Simulation summary

Crystal	Space group	Method	High-frequency dielectric constant ε∞ (r2SCAN)
BeCdGe2As4	I-4	r2SCAN	13.08